Relaxed structures from a DFT study of the reaction N-H* + SiH2(NEt2)2 → N-SiH2(NEt2)* + HNEt2 (first ligand exchange) on α-cristobalite SiO2(101) with 4.9 NH2 per nm²

They can include metastable forms, forms that only their symmetry keeps from distorting, and reference structures, such as a clean host or a free molecule. Many lattices were held, and may come from another functional. Learned potentials proposed many of the starting structures, and made any amorphous part.

A slab (8 C, 46 H, 10 N, 56 O and 33 Si atoms), relaxed in r2SCAN+rVV10 with the first 40 atoms held:
153
Lattice="12.8567 0 0 -2.0524 12.6918 0 0 0 27.5" pbc="T T F"
H 7.08 2.814 6
H 3.353 5.987 6
H -0.375 9.16 6
H 8.755 12.333 6
H 1.73 0.184 6.474
H 10.859 3.357 6.474
H 7.132 6.53 6.474
H 3.405 9.703 6.474
O 5.86 1.102 7.332
O 2.133 4.275 7.332
O 11.262 7.448 7.332
O 7.535 10.621 7.332
Si 6.589 2.542 7.355
Si 2.862 5.715 7.355
Si -0.866 8.888 7.355
Si 8.264 12.061 7.355
Si 2.254 0.294 7.843
O 9.266 0.518 7.774
Si 11.383 3.467 7.843
O 5.539 3.691 7.774
Si 7.656 6.64 7.843
O 1.812 6.864 7.774
Si 3.929 9.813 7.843
O 10.942 10.037 7.774
O 0 2.816 7.898
O 9.129 5.989 7.898
O 5.402 9.162 7.898
O 1.675 12.335 7.898
Si 5.232 0.017 8.345
O 2.383 1.84 8.29
Si 1.505 3.19 8.345
O 11.512 5.013 8.29
Si 10.634 6.363 8.345
O 7.785 8.186 8.29
Si 6.907 9.536 8.345
O 4.058 11.358 8.29
O 7.806 2.577 8.414
O 4.078 5.75 8.414
O 0.351 8.923 8.414
O 9.48 12.096 8.414
Si 9.104 1.719 8.852
O 10.409 2.674 8.868
Si 5.374 4.893 8.851
O 6.681 5.844 8.869
Si 1.649 8.065 8.854
O 2.955 9.019 8.868
Si 10.779 11.239 8.851
O -0.773 12.193 8.868
O 5.264 0.654 9.826
O 1.538 3.825 9.825
O 10.663 7.013 9.822
O 6.956 10.158 9.828
O 5.148 4.327 10.349
O 10.573 10.672 10.35
O 8.907 1.147 10.351
O 1.446 7.5 10.356
Si 4.655 0.425 11.297
O 0.149 2.184 11.338
Si 0.93 3.601 11.297
O 9.267 5.357 11.288
Si 10.052 6.775 11.293
O 5.546 8.529 11.345
Si 6.332 9.943 11.294
O 1.825 11.698 11.328
O 3.633 1.628 11.638
O -0.091 4.806 11.631
O 5.315 11.163 11.583
O 9.038 7.975 11.666
Si 9.461 1.332 11.861
O 7.195 3.843 11.948
Si 5.724 4.496 11.851
Si 2.002 7.672 11.868
Si -1.721 10.847 11.857
O 10.933 0.692 12.016
O 3.475 7.026 12.003
O -0.249 10.2 11.988
O 9.561 2.892 12.28
O 5.844 6.048 12.295
O 2.115 9.226 12.306
O -1.607 12.401 12.292
O 5.852 0.448 12.385
Si 12.462 1.09 12.402
O 2.129 3.63 12.381
Si 8.711 4.27 12.355
O 11.243 6.783 12.386
Si 4.999 7.429 12.4
O 7.514 9.976 12.396
Si 1.271 10.608 12.391
Si 3.429 2.753 12.795
Si -0.301 5.921 12.796
Si 8.825 9.117 12.813
Si 5.107 12.257 12.765
O 8.461 0.534 12.864
O 4.738 3.711 12.875
O 1 6.888 12.876
O 10.139 10.066 12.866
N 8.891 4.959 13.905
N -0.154 1.738 13.965
H 8.619 5.936 13.974
N 5.226 8.069 13.968
N 1.488 11.27 13.951
H -0.362 2.728 14.089
H 5.049 9.065 14.095
H 1.291 12.263 14.071
N 3.166 2.005 14.305
N -0.562 5.168 14.302
N 4.856 11.466 14.253
N 8.526 8.504 14.362
H 2.184 1.894 14.548
H 3.882 11.363 14.524
H 11.321 5.057 14.569
H 7.585 8.2 14.582
H 12.318 1.219 14.745
H 8.509 4.44 14.696
H 4.848 7.549 14.749
H 1.118 10.752 14.737
H 7.449 1.673 14.841
H 9.908 2.331 14.898
H 6.268 2.954 14.922
H 9.239 8.12 14.96
H 5.445 11.678 15.043
H 3.713 2.294 15.102
H 0.017 5.41 15.092
H 9.905 0.002 15.262
C 6.895 2.303 15.547
H 5.385 0.781 15.805
H 6.849 5.626 15.872
H 7.44 10.462 16.096
H 5.482 4.577 16.249
Si 9.505 2.527 16.306
N 7.877 3.102 16.286
H 9.175 12.253 16.33
C 8.101 12.503 16.313
C 6.018 1.421 16.427
C 6.371 5.052 16.672
C 7.325 11.286 16.805
H 6.26 11.517 16.919
H 10.245 3.617 17
H 6.635 0.783 17.069
N 9.883 1.035 17.063
H 5.364 2.012 17.077
C 7.331 4.03 17.271
H 6.037 5.75 17.445
H 8.175 4.554 17.734
H 7.685 10.942 17.779
H 6.816 3.493 18.084
C 10.028 0.962 18.51
H 12.154 1.362 18.557
H 9.701 12.333 18.629
H 9.325 0.231 18.935
H 9.734 1.935 18.924
C 11.446 0.635 18.964
H 11.516 0.653 20.055

A slab (8 C, 46 H, 10 N, 56 O and 33 Si atoms), relaxed in r2SCAN+rVV10 with the first 40 atoms held:
153
Lattice="12.8567 0 0 -2.0524 12.6918 0 0 0 27.5" pbc="T T F"
H 7.08 2.814 6
H 3.353 5.987 6
H -0.375 9.16 6
H 8.755 12.333 6
H 1.73 0.184 6.474
H 10.859 3.357 6.474
H 7.132 6.53 6.474
H 3.405 9.703 6.474
O 5.86 1.102 7.332
O 2.133 4.275 7.332
O 11.262 7.448 7.332
O 7.535 10.621 7.332
Si 6.589 2.542 7.355
Si 2.862 5.715 7.355
Si -0.866 8.888 7.355
Si 8.264 12.061 7.355
Si 2.254 0.294 7.843
O 9.266 0.518 7.774
Si 11.383 3.467 7.843
O 5.539 3.691 7.774
Si 7.656 6.64 7.843
O 1.812 6.864 7.774
Si 3.929 9.813 7.843
O 10.942 10.037 7.774
O 0 2.816 7.898
O 9.129 5.989 7.898
O 5.402 9.162 7.898
O 1.675 12.335 7.898
Si 5.232 0.017 8.345
O 2.383 1.84 8.29
Si 1.505 3.19 8.345
O 11.512 5.013 8.29
Si 10.634 6.363 8.345
O 7.785 8.186 8.29
Si 6.907 9.536 8.345
O 4.058 11.358 8.29
O 7.806 2.577 8.414
O 4.078 5.75 8.414
O 0.351 8.923 8.414
O 9.48 12.096 8.414
Si 9.104 1.719 8.851
O 10.41 2.673 8.867
Si 5.375 4.893 8.853
O 6.682 5.844 8.869
Si 1.649 8.065 8.853
O 2.955 9.019 8.869
Si 10.778 11.239 8.852
O -0.773 12.193 8.868
O 5.273 0.654 9.824
O 1.546 3.845 9.813
O 10.658 6.977 9.837
O 6.941 10.177 9.824
O 8.903 1.14 10.345
O 10.576 10.668 10.35
O 5.16 4.338 10.361
O 1.441 7.498 10.353
Si 4.676 0.415 11.298
O 0.186 2.188 11.32
Si 0.945 3.616 11.285
Si 10.057 6.76 11.317
O 5.589 8.492 11.309
Si 6.341 9.929 11.296
O 1.843 11.691 11.329
O 9.269 5.352 11.384
O 3.644 1.616 11.631
O -0.084 4.81 11.623
O 9.055 7.983 11.648
O 5.294 11.106 11.652
Si 9.477 1.319 11.848
Si 5.737 4.496 11.863
Si 2.007 7.669 11.86
Si -1.71 10.847 11.854
O 10.96 0.69 11.967
O 7.201 3.844 11.985
O 3.482 7.022 11.981
O -0.239 10.196 11.979
O 9.579 2.873 12.274
O 2.164 3.659 12.348
O 5.825 6.039 12.347
O 2.123 9.221 12.301
O -1.583 12.405 12.275
O 5.876 0.445 12.381
Si 12.48 1.092 12.371
Si 8.719 4.241 12.438
O 11.26 6.784 12.401
Si 4.999 7.438 12.386
O 7.533 9.962 12.386
Si 1.28 10.603 12.389
O 8.502 0.496 12.846
Si 3.432 2.743 12.776
Si -0.285 5.918 12.797
Si 8.849 9.107 12.804
Si 5.126 12.257 12.794
O 4.756 3.687 12.892
O 1.02 6.881 12.877
O 10.149 10.078 12.873
N -0.145 1.739 13.936
N 5.187 8.144 13.931
N 1.493 11.262 13.949
N 8.835 4.826 14.031
H 5.093 9.158 14.001
H -0.353 2.729 14.066
H 1.325 12.258 14.075
H 8.909 5.835 14.151
N 3.127 1.98 14.275
N -0.502 5.146 14.297
N 8.618 8.382 14.325
N 4.885 11.536 14.32
H 2.13 1.811 14.417
H 11.404 4.97 14.603
H 7.655 8.229 14.605
H 3.914 11.424 14.595
H 12.319 1.217 14.709
H 8.076 2.626 14.704
H 6.024 3.678 14.718
H 4.698 7.716 14.704
H 1.117 10.749 14.735
H 3.864 5.114 14.98
H 9.832 1.446 15.129
H 3.516 2.404 15.104
H 0.098 5.376 15.074
H 9.194 8.658 15.105
H 5.458 11.841 15.093
H 6.218 5.946 15.244
Si 8.44 3.887 15.464
N 6.329 3.926 15.663
C 4.27 5.348 15.969
C 5.789 5.262 15.983
H 6.326 1.918 16.142
C 9.96 1.637 16.199
H 3.949 6.359 16.238
H 11.03 1.5 16.419
H 8.383 5.059 16.426
H 4.803 2.715 16.522
N 9.578 3.014 16.48
C 5.893 2.833 16.559
H 8.098 0.68 16.726
H 3.811 4.675 16.699
H 7.445 12.275 16.746
C 9.159 0.599 16.982
H 11.627 4.908 16.963
H 6.195 5.559 16.953
H 12.229 3.256 17.155
C 11.581 4.02 17.597
C 10.138 3.534 17.716
C 6.329 3.028 17.999
H 9.251 0.738 18.063
H 7.41 3.163 18.067
H 9.516 4.372 18.05
H 10.08 2.767 18.503
H 5.839 3.888 18.462
H 6.059 2.143 18.579
H 11.989 4.281 18.579

A slab (8 C, 46 H, 10 N, 56 O and 33 Si atoms), relaxed in r2SCAN+rVV10 with the first 40 atoms held:
153
Lattice="12.8567 0 0 -2.0524 12.6918 0 0 0 27.5" pbc="T T F"
H 7.08 2.814 6
H 3.353 5.987 6
H -0.375 9.16 6
H 8.755 12.333 6
H 1.73 0.184 6.474
H 10.859 3.357 6.474
H 7.132 6.53 6.474
H 3.405 9.703 6.474
O 5.86 1.102 7.332
O 2.133 4.275 7.332
O 11.262 7.448 7.332
O 7.535 10.621 7.332
Si 6.589 2.542 7.355
Si 2.862 5.715 7.355
Si -0.866 8.888 7.355
Si 8.264 12.061 7.355
Si 2.254 0.294 7.843
O 9.266 0.518 7.774
Si 11.383 3.467 7.843
O 5.539 3.691 7.774
Si 7.656 6.64 7.843
O 1.812 6.864 7.774
Si 3.929 9.813 7.843
O 10.942 10.037 7.774
O 0 2.816 7.898
O 9.129 5.989 7.898
O 5.402 9.162 7.898
O 1.675 12.335 7.898
Si 5.232 0.017 8.345
O 2.383 1.84 8.29
Si 1.505 3.19 8.345
O 11.512 5.013 8.29
Si 10.634 6.363 8.345
O 7.785 8.186 8.29
Si 6.907 9.536 8.345
O 4.058 11.358 8.29
O 7.806 2.577 8.414
O 4.078 5.75 8.414
O 0.351 8.923 8.414
O 9.48 12.096 8.414
Si 5.375 4.894 8.849
Si 10.776 11.239 8.849
Si 9.105 1.719 8.853
O 10.411 2.672 8.867
O 6.682 5.845 8.869
Si 1.649 8.065 8.852
O 2.954 9.019 8.869
O -0.772 12.189 8.869
O 5.272 0.641 9.832
O 1.559 3.825 9.824
O 10.673 6.981 9.834
O 6.945 10.178 9.825
O 8.907 1.145 10.35
O 5.151 4.333 10.349
O 10.545 10.673 10.344
O 1.442 7.497 10.352
Si 4.684 0.398 11.309
O 0.215 2.154 11.333
Si 0.96 3.59 11.297
O 9.298 5.32 11.348
Si 10.07 6.737 11.309
O 5.596 8.478 11.292
Si 6.352 9.912 11.297
O 1.843 11.675 11.335
O -0.075 4.78 11.628
O 9.056 7.947 11.647
O 3.668 1.6 11.67
O 5.307 11.085 11.674
Si 5.75 4.488 11.84
Si -1.721 10.822 11.84
Si 9.486 1.316 11.853
O 7.215 3.833 11.933
Si 2.013 7.648 11.857
O -0.246 10.165 11.902
O 10.968 0.681 11.963
O 3.49 7.008 11.967
O 9.585 2.865 12.298
O 5.84 6.03 12.33
O 2.124 9.201 12.313
O -1.584 12.369 12.302
O 5.881 0.415 12.396
Si 12.488 1.067 12.383
O 2.163 3.638 12.382
Si 8.72 4.238 12.418
O 11.267 6.758 12.402
Si 5.008 7.424 12.372
O 7.543 9.931 12.389
Si 1.258 10.566 12.358
O 8.515 0.484 12.849
Si 3.445 2.745 12.803
Si -0.279 5.892 12.799
Si 8.855 9.07 12.805
Si 5.142 12.243 12.807
O 4.778 3.681 12.87
O 1.028 6.855 12.871
O 10.162 10.034 12.867
N 5.187 8.139 13.913
N 1.381 11.211 13.945
N -0.155 1.717 13.95
N 8.792 4.873 13.99
H 5.091 9.151 13.979
H -0.358 2.71 14.065
H 8.867 5.886 14.081
H 0.885 12.088 14.069
N -0.503 5.128 14.301
N 8.617 8.344 14.322
N 4.902 11.542 14.343
N 3.124 2.134 14.356
H 2.148 1.893 14.519
H 11.406 4.982 14.629
H 7.657 8.209 14.618
H 3.938 11.459 14.645
H 12.277 1.209 14.716
H 8.022 2.698 14.704
H 5.959 3.807 14.663
H 4.7 7.71 14.688
H 1.116 10.582 14.694
H 3.751 1.449 14.755
H 3.839 5.25 14.895
H 0.133 5.299 15.064
H 9.231 8.542 15.095
H 5.51 11.812 15.103
H 9.845 1.599 15.16
H 6.186 6.057 15.29
Si 8.354 3.985 15.443
N 6.268 4.019 15.616
C 4.206 5.435 15.909
H 6.255 1.998 16.037
C 5.722 5.343 15.978
C 9.933 1.798 16.233
H 3.879 6.432 16.221
H 4.709 2.79 16.349
H 8.294 5.192 16.365
H 11.002 1.708 16.485
C 5.793 2.896 16.46
N 9.485 3.157 16.498
H 3.716 4.719 16.572
H 8.096 0.766 16.689
H 7.487 12.424 16.796
H 11.334 5.24 16.948
C 9.146 0.735 16.996
H 6.092 5.591 16.976
H 12.106 3.656 17.128
C 11.395 4.352 17.584
C 10.011 3.723 17.729
C 6.175 3.049 17.92
H 7.252 3.19 18.034
H 9.182 0.899 18.077
H 9.317 4.492 18.085
H 5.659 3.888 18.393
H 5.893 2.144 18.463
H 10.044 2.946 18.508
H 11.795 4.657 18.557

A slab (8 C, 46 H, 10 N, 56 O and 33 Si atoms), relaxed in r2SCAN+rVV10 with the first 40 atoms held:
153
Lattice="12.8567 0 0 -2.0524 12.6918 0 0 0 27.5" pbc="T T F"
H 7.08 2.814 6
H 3.353 5.987 6
H -0.375 9.16 6
H 8.755 12.333 6
H 1.73 0.184 6.474
H 10.859 3.357 6.474
H 7.132 6.53 6.474
H 3.405 9.703 6.474
O 5.86 1.102 7.332
O 2.133 4.275 7.332
O 11.262 7.448 7.332
O 7.535 10.621 7.332
Si 6.589 2.542 7.355
Si 2.862 5.715 7.355
Si -0.866 8.888 7.355
Si 8.264 12.061 7.355
Si 2.254 0.294 7.843
O 9.266 0.518 7.774
Si 11.383 3.467 7.843
O 5.539 3.691 7.774
Si 7.656 6.64 7.843
O 1.812 6.864 7.774
Si 3.929 9.813 7.843
O 10.942 10.037 7.774
O 0 2.816 7.898
O 9.129 5.989 7.898
O 5.402 9.162 7.898
O 1.675 12.335 7.898
Si 5.232 0.017 8.345
O 2.383 1.84 8.29
Si 1.505 3.19 8.345
O 11.512 5.013 8.29
Si 10.634 6.363 8.345
O 7.785 8.186 8.29
Si 6.907 9.536 8.345
O 4.058 11.358 8.29
O 7.806 2.577 8.414
O 4.078 5.75 8.414
O 0.351 8.923 8.414
O 9.48 12.096 8.414
Si 5.375 4.894 8.849
Si 10.776 11.239 8.849
Si 9.105 1.719 8.853
O 10.41 2.673 8.867
O 6.682 5.845 8.869
Si 1.649 8.065 8.852
O 2.954 9.019 8.869
O -0.772 12.19 8.869
O 5.274 0.639 9.832
O 1.558 3.828 9.823
O 10.667 6.984 9.833
O 6.944 10.177 9.825
O 8.91 1.143 10.349
O 5.153 4.333 10.349
O 10.548 10.673 10.344
O 1.442 7.495 10.352
Si 4.684 0.404 11.31
O 0.212 2.16 11.331
Si 0.959 3.595 11.297
Si 10.069 6.745 11.31
O 5.592 8.485 11.297
Si 6.35 9.917 11.297
O 1.839 11.684 11.343
O 9.298 5.328 11.355
O -0.077 4.785 11.629
O 3.672 1.611 11.663
O 9.055 7.955 11.651
O 5.306 11.093 11.668
Si 5.752 4.491 11.841
Si -1.719 10.827 11.84
Si 9.488 1.317 11.852
O 7.216 3.836 11.935
Si 2.014 7.649 11.857
O -0.245 10.169 11.908
O 10.971 0.683 11.966
O 3.49 7.007 11.968
O 9.587 2.868 12.291
O 5.844 6.034 12.326
O 2.128 9.203 12.305
O -1.579 12.375 12.297
O 5.881 0.421 12.398
Si 12.491 1.072 12.383
O 2.162 3.643 12.381
Si 8.722 4.239 12.42
O 11.272 6.771 12.395
Si 5.008 7.425 12.374
O 7.541 9.938 12.389
Si 1.261 10.567 12.362
O 8.516 0.488 12.848
Si 3.446 2.751 12.8
Si -0.28 5.898 12.799
Si 8.855 9.08 12.808
Si 5.142 12.247 12.806
O 4.778 3.688 12.872
O 1.029 6.86 12.874
O 10.16 10.045 12.868
N -0.146 1.72 13.949
N 5.186 8.134 13.917
N 8.798 4.864 13.996
H 5.085 9.145 13.988
N 1.391 11.198 13.953
H -0.342 2.714 14.068
H 8.879 5.875 14.095
H 0.894 12.072 14.093
N -0.51 5.134 14.3
N 8.62 8.362 14.328
N 4.903 11.542 14.34
N 3.128 2.131 14.351
H 2.153 1.885 14.511
H 11.391 4.966 14.599
H 7.663 8.218 14.626
H 3.939 11.457 14.642
H 12.291 1.211 14.717
H 3.758 1.446 14.744
H 8.019 2.686 14.683
H 5.961 3.81 14.665
H 4.708 7.697 14.693
H 1.139 10.56 14.698
H 3.856 5.258 14.92
H 9.837 1.575 15.127
H 0.083 5.359 15.084
H 9.233 8.571 15.1
H 5.513 11.804 15.1
H 6.208 6.047 15.341
Si 8.356 3.962 15.441
N 6.275 4.002 15.621
C 4.222 5.424 15.938
H 6.255 1.972 16
C 5.737 5.321 16.011
C 9.931 1.76 16.201
H 4.713 2.765 16.332
H 3.901 6.418 16.266
H 11.001 1.672 16.447
C 5.797 2.863 16.444
H 8.307 5.16 16.376
N 9.48 3.114 16.487
H 3.724 4.7 16.588
H 8.099 0.722 16.663
H 7.491 12.376 16.733
H 11.283 5.226 16.938
C 9.153 0.684 16.955
H 6.105 5.544 17.015
H 12.099 3.661 17.085
C 11.378 4.333 17.562
C 10.014 3.667 17.721
C 6.181 2.982 17.906
H 9.202 0.829 18.038
H 7.26 3.116 18.022
H 9.308 4.412 18.107
H 5.897 2.065 18.428
H 5.669 3.811 18.399
H 10.08 2.875 18.481
H 11.787 4.637 18.532

A slab (8 C, 46 H, 10 N, 56 O and 33 Si atoms), relaxed in r2SCAN+rVV10 with the first 40 atoms held:
153
Lattice="12.8567 0 0 -2.0524 12.6918 0 0 0 27.5" pbc="T T F"
H 7.08 2.814 6
H 3.353 5.987 6
H -0.375 9.16 6
H 8.755 12.333 6
H 1.73 0.184 6.474
H 10.859 3.357 6.474
H 7.132 6.53 6.474
H 3.405 9.703 6.474
O 5.86 1.102 7.332
O 2.133 4.275 7.332
O 11.262 7.448 7.332
O 7.535 10.621 7.332
Si 6.589 2.542 7.355
Si 2.862 5.715 7.355
Si -0.866 8.888 7.355
Si 8.264 12.061 7.355
Si 2.254 0.294 7.843
O 9.266 0.518 7.774
Si 11.383 3.467 7.843
O 5.539 3.691 7.774
Si 7.656 6.64 7.843
O 1.812 6.864 7.774
Si 3.929 9.813 7.843
O 10.942 10.037 7.774
O 0 2.816 7.898
O 9.129 5.989 7.898
O 5.402 9.162 7.898
O 1.675 12.335 7.898
Si 5.232 0.017 8.345
O 2.383 1.84 8.29
Si 1.505 3.19 8.345
O 11.512 5.013 8.29
Si 10.634 6.363 8.345
O 7.785 8.186 8.29
Si 6.907 9.536 8.345
O 4.058 11.358 8.29
O 7.806 2.577 8.414
O 4.078 5.75 8.414
O 0.351 8.923 8.414
O 9.48 12.096 8.414
Si 5.374 4.892 8.85
Si 9.104 1.72 8.854
O 10.41 2.673 8.868
O 6.682 5.843 8.868
Si 1.649 8.065 8.854
O 2.954 9.019 8.868
Si 10.778 11.237 8.852
O -0.774 12.192 8.869
O 5.266 0.646 9.829
O 1.544 3.828 9.825
O 10.682 7.015 9.817
O 6.941 10.168 9.827
O 5.142 4.317 10.341
O 10.567 10.662 10.348
O 8.91 1.16 10.359
O 1.447 7.495 10.355
Si 4.671 0.409 11.305
O 0.184 2.151 11.313
Si 0.945 3.579 11.297
O 9.301 5.326 11.262
Si 10.062 6.755 11.275
O 5.547 8.525 11.329
Si 6.339 9.935 11.303
O 1.84 11.681 11.335
O -0.098 4.761 11.65
O 9.025 7.938 11.631
O 5.333 11.149 11.65
O 3.646 1.61 11.653
Si 5.729 4.498 11.837
Si 9.467 1.338 11.868
O 7.201 3.84 11.914
Si 2.011 7.654 11.865
Si -1.72 10.818 11.854
O 10.946 0.707 12.01
O 3.482 7.011 11.997
O -0.243 10.181 11.967
O 9.563 2.894 12.313
Si 8.704 4.274 12.34
O 5.855 6.048 12.267
O 2.112 9.204 12.318
O -1.614 12.369 12.301
O 5.866 0.438 12.392
Si 12.483 1.074 12.386
O 2.139 3.611 12.389
O 11.248 6.766 12.375
Si 5.008 7.429 12.399
O 7.542 9.947 12.385
Si 1.274 10.59 12.39
Si 3.449 2.743 12.801
Si -0.303 5.899 12.792
Si 8.84 9.064 12.791
Si 5.126 12.27 12.809
O 8.481 0.546 12.881
O 4.746 3.717 12.868
O 1.008 6.855 12.868
O 10.151 10.019 12.865
N -0.106 1.729 13.941
N 8.805 4.978 13.891
H 8.939 5.991 13.929
N 5.231 8.04 13.97
N 1.474 11.249 13.951
H -0.304 2.718 14.083
H 5.052 9.031 14.117
H 1.279 12.24 14.08
N 3.205 2.035 14.328
N -0.562 5.163 14.311
N 8.613 8.292 14.297
N 4.88 11.54 14.326
H 7.636 8.117 14.53
H 2.238 1.929 14.617
H 11.322 5.009 14.564
H 3.3 5.342 14.633
H 3.913 11.429 14.612
H 12.416 1.198 14.733
H 4.766 7.469 14.683
H 1.128 10.721 14.741
H 10.177 2.458 14.867
H 7.251 3.232 14.914
H 3.819 2.26 15.096
H -0.05 5.507 15.11
H 9.112 8.652 15.097
H 5.483 11.77 15.1
H 1.856 6.929 15.325
Si 8.195 4.298 15.35
N 3.615 5.864 15.447
H 5.219 4.584 15.639
H 10.011 0.267 16.019
H 8.433 1.071 15.972
C 10.098 2.437 15.961
H 7.533 5.356 16.145
C 2.463 6.471 16.112
H 11.131 2.486 16.335
C 4.444 5.005 16.287
C 9.442 1.128 16.388
N 9.37 3.623 16.398
H 1.323 4.634 16.386
H 3.882 4.15 16.706
H 2.817 7.294 16.745
C 1.609 5.526 16.956
H 5.637 6.643 17.039
H 10.849 5.792 17.262
H 0.697 6.029 17.292
C 5.083 5.782 17.425
H 9.372 1.049 17.477
H 11.778 4.31 17.522
C 9.631 4.075 17.754
C 10.917 4.885 17.872
H 2.137 5.184 17.851
H 5.78 5.146 17.976
H 8.785 4.685 18.09
H 4.336 6.148 18.135
H 9.674 3.212 18.433
H 11.11 5.178 18.909

A slab (8 C, 46 H, 10 N, 56 O and 33 Si atoms), relaxed in r2SCAN+rVV10 with the first 40 atoms held:
153
Lattice="12.8567 0 0 -2.0524 12.6918 0 0 0 27.5" pbc="T T F"
H 7.08 2.814 6
H 3.353 5.987 6
H -0.375 9.16 6
H 8.755 12.333 6
H 1.73 0.184 6.474
H 10.859 3.357 6.474
H 7.132 6.53 6.474
H 3.405 9.703 6.474
O 5.86 1.102 7.332
O 2.133 4.275 7.332
O 11.262 7.448 7.332
O 7.535 10.621 7.332
Si 6.589 2.542 7.355
Si 2.862 5.715 7.355
Si -0.866 8.888 7.355
Si 8.264 12.061 7.355
Si 2.254 0.294 7.843
O 9.266 0.518 7.774
Si 11.383 3.467 7.843
O 5.539 3.691 7.774
Si 7.656 6.64 7.843
O 1.812 6.864 7.774
Si 3.929 9.813 7.843
O 10.942 10.037 7.774
O 0 2.816 7.898
O 9.129 5.989 7.898
O 5.402 9.162 7.898
O 1.675 12.335 7.898
Si 5.232 0.017 8.345
O 2.383 1.84 8.29
Si 1.505 3.19 8.345
O 11.512 5.013 8.29
Si 10.634 6.363 8.345
O 7.785 8.186 8.29
Si 6.907 9.536 8.345
O 4.058 11.358 8.29
O 7.806 2.577 8.414
O 4.078 5.75 8.414
O 0.351 8.923 8.414
O 9.48 12.096 8.414
Si 9.104 1.72 8.855
O 10.41 2.672 8.867
Si 5.373 4.891 8.851
O 6.68 5.844 8.868
Si 1.65 8.065 8.857
O 2.954 9.02 8.867
Si 10.778 11.239 8.85
O -0.773 12.192 8.868
O 5.269 0.652 9.825
O 1.55 3.828 9.822
O 10.683 7.025 9.811
O 6.921 10.153 9.836
O 5.146 4.312 10.343
O 10.566 10.673 10.348
O 8.9 1.172 10.363
O 1.463 7.503 10.365
O 9.269 5.343 11.23
Si 4.665 0.43 11.299
O 0.157 2.181 11.32
Si 0.932 3.602 11.288
Si 10.042 6.768 11.26
Si 6.321 9.947 11.318
O 1.836 11.702 11.338
O 5.496 8.553 11.374
O 3.643 1.639 11.627
O -0.095 4.806 11.601
O 9.015 7.963 11.609
O 5.333 11.178 11.657
Si 5.721 4.491 11.843
Si 9.456 1.362 11.872
O 7.194 3.842 11.944
Si 1.992 7.671 11.888
Si -1.726 10.847 11.854
O 10.928 0.717 12.007
O -0.249 10.212 11.975
O 3.463 7.031 12.068
O 9.565 2.921 12.308
Si 8.702 4.299 12.335
O 5.842 6.046 12.262
O 2.097 9.225 12.33
O -1.625 12.399 12.297
O 5.858 0.466 12.388
Si 12.459 1.099 12.39
O 2.123 3.631 12.383
O 11.213 6.767 12.373
Si 5.003 7.422 12.426
O 7.53 9.951 12.392
Si 1.267 10.616 12.398
Si 3.426 2.752 12.79
Si -0.329 5.906 12.776
Si 8.841 9.081 12.78
Si 5.117 12.3 12.814
O 8.465 0.583 12.892
O 4.729 3.725 12.88
O 0.968 6.879 12.874
O 10.143 10.045 12.858
N -0.154 1.756 13.948
N 8.829 5.047 13.862
H 8.984 6.058 13.864
N 5.316 7.983 14
N 1.469 11.286 13.955
H -0.363 2.746 14.077
H 1.289 12.282 14.07
N 3.157 1.999 14.294
N -0.619 5.115 14.259
N 8.652 8.298 14.284
H 5.069 8.931 14.263
N 4.869 11.567 14.333
H 2.177 1.905 14.547
H 11.263 4.996 14.515
H 7.688 8.119 14.55
H 3.894 11.441 14.589
H 12.348 1.228 14.735
H 1.101 10.776 14.745
H 5.263 7.339 14.778
H 2.104 5.523 14.93
H 7.256 3.402 15.001
H 3.729 2.238 15.089
H 9.906 2.288 15.052
H 4.496 4.936 15.064
H -0.059 5.334 15.067
H 9.194 8.623 15.071
H 5.418 11.882 15.118
Si 8.23 4.464 15.368
N 4.622 5.156 16.05
C 2.137 5.49 16.023
C 9.893 2.433 16.139
H 7.645 5.603 16.108
H 5.363 3.224 16.162
H 3.646 7.003 16.177
H 1.927 4.463 16.338
H 8.048 1.345 16.413
N 9.379 3.767 16.434
H 1.341 6.136 16.41
H 10.942 2.368 16.461
C 3.498 5.97 16.511
H 9.504 0.337 16.555
C 9.076 1.318 16.786
C 4.789 3.908 16.795
H 3.821 3.416 17.007
H 11.178 5.837 16.957
H 11.936 4.276 17.303
C 11.181 4.989 17.648
H 3.528 5.998 17.605
C 9.798 4.345 17.701
H 9.045 1.426 17.874
H 6.537 4.507 17.916
H 9.062 5.099 18.002
C 5.537 4.109 18.104
H 9.78 3.572 18.483
H 5.634 3.16 18.638
H 11.487 5.349 18.635
H 5.016 4.809 18.763
